Simulation summary

M'-type YTaO$_{4}$ was studied in GGA-PBE, where its total-energy difference E − E_P-4m2 equals -234.6 meV/atom.
ZnCdTe$_{2}$ in I-42d was studied in MACE-MPA-0 (machine-learned potential), where its total-energy difference E − E_P-4m2 equals -7.41 meV/atom.
wolframite-type ScTaO$_{4}$ in P2/c was studied in RPBE (remark: doubtful: it includes the strain energy of another functional's geometry), where its total-energy difference E − E_P-4m2 equals -184.4 meV/atom.
HfSnO$_{4}$ in I4$_{1}$/a was studied in MACE-MPA-0+D3(BJ) (machine-learned potential), where its total-energy difference E − E_P-4m2 equals -26.36 meV/atom.